DFT results

rock-salt CdO; DFT-PBE; formation energy: -1.02 eV/atom; vs expt.: formation enthalpy -61.7 kcal/mol (monteponite, 298 K)
WLi in Pmma, No. 51; DFT (LDA); formation energy: 0.65 eV/atom
MoMn5Ir2 in Amm2; DFT-PBEsol; formation energy: -0.13 eV/atom
V4FeS8 in F-43m, No. 216; DFT-r2SCAN; formation energy: -1.06 eV/atom
B2NAs in R3m, No. 160; DFT-PBEsol (remark: doubtful: it includes the strain energy of another functional's geometry); formation energy: -0.05 eV/atom
Cu3S2Se in P3m1, No. 156; DFT-r2SCAN; formation energy: -0.25 eV/atom
CoGe in F-43m, No. 216; PET-OMat-S (machine-learned potential); formation energy: 0.48 eV/atom
Mn2SO4 in P2/c; DFT-PBEsol (remark: doubtful: it includes the strain energy of another functional's geometry); formation energy: -0.83 eV/atom